cubic Co3Pd (Pm-3m, no. 221), (111) facet, 6.2-Å-thick slab | EAM (force field) | surface energy: 1.78 J/m²
cubic potassium fluorogermanate, (110) facet, 5.8-Å-thick slab | DFT-HSE06 | surface energy: 0.15 J/m²
tetragonal TiTa4Mo5 (P4/mmm, no. 123), (110) facet, 9.0-Å-thick slab | DFT-PBEsol | surface energy: 2.82 J/m²
tetragonal TaRhCoZn (I-4m2, no. 119), (100) facet, 6.0-Å-thick slab | HSE12+SOC (remark: doubtful: it includes the strain energy of another functional's geometry) | surface energy: 2.73 J/m²
ZrAgZn2 (Fm-3m), (110) surface, 4.5 Å film | DFT-PBEsol | surface energy: 1.34 J/m²
hexagonal MnAu3 (P63/mmc, no. 194), (0001) facet, 9.4-Å-thick slab | DFT-HSE06 (remark: not the ground state; doubtful: it includes the strain energy of another functional's geometry) | surface energy: 0.87 J/m²
tetragonal BaCuSeF (P4/nmm, no. 129), (100) facet, 6.2-Å-thick slab | DFT-HSE06 | surface energy: 0.50 J/m²
rhombohedral CuInO3 (R3m, no. 160), (11-20) facet, 8.5-Å-thick slab | DFT-r2SCAN (remark: doubtful: the cells may differ in a second way, such as a distortion that only some of them made, so their differences needn't come from the stated change) | surface energy: 0.99 J/m²
SrLa5Ag6 (Cmmm), (100) surface, 8.0 Å film | DFT-HSE06 (remark: doubtful: it includes the strain energy of another functional's geometry) | surface energy: 0.75 J/m²
tetragonal BaAu2InSn (I-4m2, no. 119), (100) facet, 9.3-Å-thick slab | PET-OMat-S (machine-learned potential) | surface energy: 0.54 J/m²
hexagonal LiPrGe (P-62m, no. 189), (10-10) facet, 6.2-Å-thick slab | PET-OMat-S (machine-learned potential) | surface energy: 0.98 J/m²
trigonal RbGaSbH (P3m1, no. 156), (11-20) facet, 6.5-Å-thick slab | N12 (remark: doubtful: it includes the strain energy of another functional's geometry) | surface energy: 0.30 J/m²
rhombohedral MgSc2Au4In (R-3m, no. 166), (11-20) facet, 7.0-Å-thick slab | SOGGA (remark: doubtful: it includes the strain energy of another functional's geometry) | surface energy: 1.24 J/m²
orthorhombic calcium peroxide (Pna21, no. 33), (010) facet, 7.2-Å-thick slab | DFT-PBEsol | surface energy: 1.22 J/m²
hexagonal titanium monoselenide (P-6m2, no. 187), (11-20) facet, 6.7-Å-thick slab | DFT-r2SCAN | surface energy: 1.23 J/m²
hexagonal Sr2NiCu (P63/mmc, no. 194), (10-10) facet, 10.8-Å-thick slab | PET-OMat-S (machine-learned potential) | surface energy: 0.64 J/m²
rhombohedral LiSnS2 (R-3m, no. 166), (10-10) facet, 5.4-Å-thick slab | DFT-HSE06 (remark: doubtful: it includes the strain energy of another functional's geometry) | surface energy: 0.28 J/m²
hexagonal Ca3Ag3As2Sb (P-62m, no. 189), (10-10) facet, 18.7-Å-thick slab | vdW-DF2 (remark: doubtful: it includes the strain energy of another functional's geometry) | surface energy: 0.80 J/m²
cubic Ba2CaRuO6 (Fm-3m, no. 225), (110) facet, 8.8-Å-thick slab | DFT-r2SCAN (remark: not the ground state) | surface energy: 1.00 J/m²
Ti2V2C3 (C2/m), (010) surface, 7.5 Å film | DFT-PBEsol | surface energy: 3.65 J/m²
In4AlP4As (I-4m2), (100) surface, 8.3 Å film | DFT (LDA) (remark: doubtful: it includes the strain energy of another functional's geometry) | surface energy: 0.79 J/m²
tetragonal Ni4Zn (I4/m, no. 87), (110) facet, 11.7-Å-thick slab | DFT-HSE06 (remark: doubtful: it includes the strain energy of another functional's geometry) | surface energy: 1.72 J/m²
hexagonal TiAgIn (P63/mmc, no. 194), (11-20) facet, 7.0-Å-thick slab | PET-OMAD-S (machine-learned potential) | surface energy: 1.24 J/m²
tetragonal Zr3Ti2Ag (P4/mmm, no. 123), (110) facet, 4.3-Å-thick slab | r2SCAN+SOC | surface energy: 1.51 J/m²
orthorhombic Ti2VSi6 (C222, no. 21), (001) facet, 6.5-Å-thick slab | SevenNet-0 (machine-learned potential) | surface energy: 1.55 J/m²
YCoSi (P4/nmm), (100) surface, 5.9 Å film | PET-OMat-S (machine-learned potential) | surface energy: 1.44 J/m²
tetragonal ErFe2B2 (I4/mmm, no. 139), (100) facet, 7.1-Å-thick slab | MACE-MPA-0 (machine-learned potential) | surface energy: 2.21 J/m²
Mg4Ag3 (I4/mmm), (100) surface, 8.3 Å film | DFT-r2SCAN | surface energy: 1.07 J/m²
tetragonal CaNiCN (P4/nmm, no. 129), (100) facet, 10.3-Å-thick slab | DFT-PBEsol | surface energy: 1.55 J/m²
hexagonal TaCrAlC (P-6m2, no. 187), (11-20) facet, 6.0-Å-thick slab | DFT-PBEsol | surface energy: 2.91 J/m²
cubic MgHfZn2 (Fm-3m, no. 225), (110) facet, 6.9-Å-thick slab | PET-OMat-S (machine-learned potential) | surface energy: 1.10 J/m²
orthorhombic MgCdO2 (Pmmn, no. 59), (010) facet, 9.0-Å-thick slab | DFT-PBEsol | surface energy: 0.73 J/m²